- InGaZnO4 in a low-density amorphous state at 5.24 g/cm³, In atom (bonded to 6 O; 3.40 Å from the defect) at interstitial H (charge +1; as a hydroxyl; nearest metals Ga at 2.5 Å, Zn at 2.7 Å, In at 2.9 Å, Ga at 3.0 Å and In at 3.0 Å): LAK on r²SCAN geometries (remark: such values missed their lab check, which had only other elements; a learned potential made the glass) nuclear quadrupole interaction constant C_Q(¹¹⁵In) 312 MHz